Simulation summary

We ran vdW-DF-cx on hexagonal Cl2 In1 P2 V1 (space group P-6m2, hexagonal) and found that its E_f is -0.55 eV/atom.
When trigonal HfTiNbN3 (hafnium titanium niobium nitride) (space group P3m1, trigonal) ((0001) biaxial strain, ε = -2.4%) is calculated with GGA-PBE, the unit cell dimension a is 3.049 Å, the unit cell dimension c is 7.791 Å, the calculated density is 9.562 g/cm³, the average nearest-neighbor distance is 2.168 Å, the shortest N–X distance (X in the first shell) is 2.114 Å and the maximum first-shell bond length around nitrogen is 2.225 Å.
When NbCrC (space group P4/nmm) is calculated with r2SCAN meta-GGA, the cell volume per atom is 11.5 A^3/atom.
When orthorhombic As1 Ga6 P5 (space group C222, orthorhombic) is calculated with DFT-LDA, the E_f is -0.41 eV/atom.
When Ba2LaTaO6 (space group R-3) (+4.5% biaxial strain in the (0001) plane) is calculated with PET-OMAD-S (machine-learned potential), the softest optical mode frequency at q = 0 (negative if unstable) is 68.40 1/cm.
We ran PBE0@PBE on trigonal InGa2Al3N6 (indium gallium aluminum nitride) (space group P3m1, trigonal) (-3% [0001] uniaxial strain) and found that its theoretical lowest direct bandgap is 3.311 eV.
We ran rSCAN on a nanosheet of GST124 (GeSb2Te4) (remark: doubtful) and found that its VBM depth below vacuum is 4.73 eV.
When tetragonal IrCu2 intermetallic (space group I4/mmm, tetragonal) ((110) biaxial strain, ε = -0.5%) is calculated with GGA-PBEsol, the cell volume per atom is 12.3 A^3/atom.
We ran PBE+U on orthorhombic Co3 O5 Si1 (space group Pmn2_1, orthorhombic) and found that its magnetic moment is 0.00 μ_B/atom.
We ran r2SCAN meta-GGA on a nanosheet of carbon (C) (biaxially strained in plane by -1.2%) (remark: doubtful) and found that its WF is 4.17 eV.
We ran HSE06@PBE on monoclinic Ga2Al5As7 (gallium aluminum arsenide) (space group C2, monoclinic) (C2 chemical order, 52% hetero-pairs) and found that its theoretical band-gap energy is 2.09 eV.
When monoclinic ordered W0.5Mo0.5Si2 (space group C2/m, monoclinic) ((001) biaxial strain, ε = -3%) is calculated with PET-MAD-S 1.6 (machine-learned potential), the ΔE vs. the undeformed cell is 37.88 meV atom⁻¹ and the mean in-plane stress σ∥ (positive = tensile) is -16.15 GPa.